Calculated properties

At the LMBJ level, rhombohedral CaSrAsI (R3m) shows a mean electron mass of 0.52 electron masses.

At the r²SCAN+rVV10 level, orthorhombic LuAcS3 (Cmcm) shows a mean electron mass of 0.47 electron masses.

According to rVV10, orthorhombic LuScTe3 (Cmc2_1) (remark: doubtful) has a mean electron mass of 0.69 electron masses.

At the MS1 level, cubic Ca3GeO5 (P-43m) shows a mean electron mass of 0.43 electron masses.